1T-PdS2 (P-3m1) was studied in HSE06+D3(BJ), where its DOS within ~0.4 eV of EF equals 0.213 states/eV per atom.